crystal, space group, system, functional, remark, highest phonon wavenumber at q = 0 (without LO–TO splitting) [1/cm], observed
BaYCuS3, "Cmcm, #63", +3.38% shear strain between [001] and [010], r²SCAN, without LO-TO splitting, 317, -
TiTaMoAl, "F-43m, #216", -, EAM (force field), without LO-TO splitting, 269, -
PdCo8, I4/mmm, -, r²SCAN, without LO-TO splitting, 273, -
NbC, P-6m2, -, PET-OMat-S (machine-learned potential), without LO-TO splitting, 450, "NbC (Fm-3m): zone-centre TO phonon 17 THz (zone-centre optical mode, TO and LO not distinguished)"
Heusler YAu2In, -, -, r²SCAN, without LO-TO splitting, 147, -
LiFeBr4, I-4, -, PBEsol, without LO-TO splitting, 304, -
CaLaPdZn2, "Imm2, #44", -, SevenNet-l3i5 (machine-learned potential), without LO-TO splitting, 214, -
montroydite (mercuric oxide), "Pnma, #62", -, LDA, without LO-TO splitting, 578, -
MgFe2SiP, "I4mm, #107", on the lattice of CdFe2SiP, PBEsol, without LO-TO splitting, 461, -
In4GeS3, I4/mmm, +2% uniaxial strain along [100], PET-OMat-S (machine-learned potential), without LO-TO splitting, 200, -
CaMg2Cd2, "I4/mmm, #139", on the lattice of CaMg2Zn2, HSE06, without LO-TO splitting, 284, -
L12 titanium trialuminide, -, -, HSEsol, without LO-TO splitting, 361, -